Simulation summary

[r2SCAN] CaPdF5 (Immm, No. 71): energy of formation = -2.6 eV/atom
[r²SCAN+rVV10] C10H4F2O2S (Pnma): energy of formation = -0.3 eV/atom
[MS2] Li7Au2 (P-31m, No. 162) (remark: doubtful: it includes the strain energy of another functional's geometry): energy of formation = -0.2 eV/atom
[r2SCAN] Li3CrH6 (C2/m): energy of formation = -0.3 eV/atom
[PBEsol] Fe3Cu (Cmcm): energy of formation = 0.2 eV/atom
[MACE-MPA-0 (machine-learned potential)] lithium ruthenate (Li2RuO3) (C2/m, No. 12) (remark: doubtful: it relaxed to a cell whose proportions differ from the given one's by over 8%): energy of formation = -1.6 eV/atom
[r2SCAN] Y2CrNiGe4 (Amm2) (remark: not the ground state): energy of formation = -0.6 eV/atom
[r2SCAN] FeCoIn (I4mm): energy of formation = 0.1 eV/atom
[r2SCAN] cubic perovskite BaNpO3: energy of formation = -3.4 eV/atom
[MS-PBEl] TiPtAl2 (P4/mmm): energy of formation = -0.8 eV/atom
[MACE-MPA-0 (machine-learned potential)] Rh3Zn2 (R-3m, No. 166): energy of formation = -0.1 eV/atom
[TPSS] Ni2CuGa (P4/mmm, No. 123) (remark: doubtful: it includes the strain energy of another functional's geometry): energy of formation = -0.3 eV/atom
[HSE06] SrMoAsO2 (P4/mmm, No. 123) (remark: doubtful: it includes the strain energy of another functional's geometry): energy of formation = -1.4 eV/atom
[PBEsol] HfNiGe (P-62m): energy of formation = -0.8 eV/atom
[GAM] MgHgGe2As4 (I-4, No. 82): energy of formation = 0.0 eV/atom
[MACE-MPA-0 (machine-learned potential)] CdSnZn2O4 (Pmm2, No. 25) (remark: doubtful: it relaxed to a cell whose proportions differ from the given one's by over 8%): energy of formation = -1.2 eV/atom
[HSE06+D3(BJ)] HfSnS3Se (Pm): energy of formation = -1.1 eV/atom
[PET-OMat-S+D3(BJ) (machine-learned potential)] HfSnPtSe6 (R3, No. 146) (remark: doubtful: it relaxed to a cell whose proportions differ from the given one's by over 8%): energy of formation = -0.6 eV/atom
[HSE06] AgCu4Mg3Zn (Fmm2, No. 42) (remark: doubtful: it includes the strain energy of another functional's geometry): energy of formation = 0.0 eV/atom
[r²SCAN-L] Ta2Ir5Co (Amm2, No. 38) (remark: doubtful: it includes the strain energy of another functional's geometry): energy of formation = -0.6 eV/atom
[PET-OMat-S (machine-learned potential)] ordered Hf0.75Zr0.25Fe (P4/mmm, No. 123): energy of formation = -0.3 eV/atom
[r2SCAN] CsAgC2 (P42/mmc, No. 131): energy of formation = 0.3 eV/atom
[MACE-MPA-0 (machine-learned potential)] Cs2PtCl4IBr (I4mm, No. 107): energy of formation = -1.3 eV/atom
[r2SCAN] Nb2Pd (Fmmm, No. 69): energy of formation = -0.2 eV/atom
[SevenNet-0 (machine-learned potential)] K2AgCl (Cmcm, No. 63) (remark: doubtful: it relaxed to a cell whose proportions differ from the given one's by over 8%): energy of formation = -1.0 eV/atom
[SevenNet-l3i5+D3(BJ) (machine-learned potential)] In4GaScN6 (P3, No. 143): energy of formation = -0.4 eV/atom
[SevenNet-l3i5 (machine-learned potential)] MnNi5Al (P4/mmm, No. 123) (remark: not the ground state): energy of formation = -0.2 eV/atom
[vdW-DF2] Ca2RuPdZn (Imm2, No. 44) (remark: doubtful: it includes the strain energy of another functional's geometry): energy of formation = -0.5 eV/atom
[r2SCAN] Mg4SnSe2Te3 (R3m, No. 160): energy of formation = -1.0 eV/atom
[PBEsol] Mn3Fe3Co2Ni2 (P4mm) (remark: doubtful): energy of formation = 0.0 eV/atom
[PBEsol] TaAg2 (Immm, No. 71): energy of formation = 0.3 eV/atom
[PBEsol] Ti2NbCoSi4 (Pmmm, No. 47): energy of formation = -0.5 eV/atom